First-principles data

An O atom (bonded to 2 Ga and 1 Zn; 2.91 Å from the defect) at an O vacancy (charge +2; the missing O was bonded to 3 Ga; nearest metals Ga at 2.3 Å, Ga at 2.3 Å, Ga at 2.9 Å, Zn at 3.0 Å and Ga at 3.0 Å) in amorphous oxide with a metal composition of In:Ga:Zn = 1:4:1 was studied in HSE06 on r2SCAN geometries (remark: such values missed their lab check; a learned potential made the glass; includes a lasting rearrangement of the glass), where its ¹⁷O quadrupole coupling constant (C_Q) equals 5.56 MHz.
the reaction Ru(C6H6)(chd)* → Ru(cyclo[CH2CHCHCHCHCH])(C6H6)* + H* on Ru(10-11) (chd: 1,3-cyclohexadiene) was studied in harmonic transition-state theory on rev-vdW-DF2 (remark: this method missed its lab check on barriers; an adsorbate's ring lies on the surface, and has nearly left its metal), where its log10 of the reverse reaction rate per site in s⁻¹ at unit coverages and 300 °C equals -25.0.